DD-PBE0 on HSE06 geometries predicts that a C-on-N substitution neighboring a C-on-N substitution in wurtzite AlN (charge -1, spin 1/2, about Cs symmetry, nucleus: Al with 2 N at 1.89 Å and 2 C at 1.94 to 1.97 Å, 1.97 Å from the atom with the most spin) has a ²⁷Al nuclear quadrupole coupling constant (NQCC) of -4.29 MHz and a net unpaired spin inside the atomic Voronoi polyhedron of 0.037 electrons.
DD-PBE0 on HSE06 geometries predicts that an Au-on-Al substitution in corundum (Al₂O₃) (charge 0, spin 1, about C3 symmetry, nucleus: Al with 6 O at 1.84 to 1.97 Å, 2.85 Å from the atom with the most spin, mean of 3 alike) has a ²⁷Al nuclear quadrupole coupling constant (NQCC) of -2.07 MHz and a net unpaired spin inside the atomic Voronoi polyhedron of -0.004 electrons.